compound  system  functional  remark  transition-state energy (relative to the separated reactants) [eV]
amorphous MoO₃ with 4.1 × 10¹⁴ OH/cm² (model of Mo native oxide)  reaction [C2H3O2]* + Hf(NMe2)4 → NMe2* + [C2H3O2]Hf(NMe2)3* (Hf(NMe2)4 = tetrakis(dimethylamido)hafnium) at a full inhibitor layer of acetic acid (bound by AcOH + OH* → C2H3O2* + H2O; 4.1 per nm²), A = 1.46 nm² per cell  rev-vdW-DF2//r2SCAN+rVV10  not checked against measurements; a lower path may exist; a structure isn't fully relaxed; from a constrained structure, not a true saddle; one patch of a glass that a learned potential made; the reference layer relaxed to a lower form  -0.83